protolytic elimination of CH₄ from SiH(CH₃)₃ + CH₃OH to form SiH(CH₃)₂(OCH₃) in the gas phase | transition-state theory with Eckart tunneling on CCSD(T)//ωB97X-D3(BJ) (remark: the same calculation in ωB97M-V missed its lab check on rates) | common logarithm of the high-pressure limiting rate coefficient in cm³ molecule⁻¹ s⁻¹ at 100 °C -38.9 | common logarithm of the high-pressure limiting rate coefficient in cm³ molecule⁻¹ s⁻¹ at 200 °C -33.7 | common logarithm of the high-pressure limiting rate coefficient in cm³ molecule⁻¹ s⁻¹ at 300 °C -30.3 | common logarithm of the high-pressure limiting rate coefficient in cm³ molecule⁻¹ s⁻¹ at 400 °C -27.8